First-principles data

compound & case & theory & remark & result \\
\hline
clean ZnS(110) in the B3 (zinc-blende) structure & etch step CCl4(g) → CCl3 (near the surface, with no covalent bond to it) + Cl (on 1 Zn), where the CCl3 is held as a cation (CCl4 breaking its C-Cl bond), surface unit cell of 1.22 nm² & r2SCAN+rVV10 & the saddle may be that of another motion & zero-point correction to the activation barrier (from the adsorbed state) -0.01 eV; zero-point correction to the transition-state energy (relative to the separated reactants) 0.01 eV \\
dimerized Si$_{0.5}$Ge$_{0.5}$(100)-(2×1) with all dimer atoms singly capped by hydrogen & etch step (*Ge)(*Si)(*SiH)Ge(OH) + H2O(g) + H2O(g) → (*Ge)(*SiH)Ge(OH)2 + *SiH + H2O(g) (H2O breaking the Ge-Si back bond, with a second H2O as the proton's relay), Ge bound before reaction to one O (1.81 Å), two Si (2.40 and 2.48 Å) and another Ge (2.45 Å), of which the 2.40 Å bond breaks, 1.22 nm² in-plane cell & r2SCAN+rVV10 & one random arrangement of the alloy & zero-point correction to the activation barrier (from the adsorbed state) -0.17 eV; zero-point correction to the transition-state energy (relative to the separated reactants) 0.03 eV; zero-point correction to the co-adsorption energy of both molecules before reaction 0.19 eV; zero-point correction to the reaction energy (from the separated reactants to the separated products) 0.01 eV \\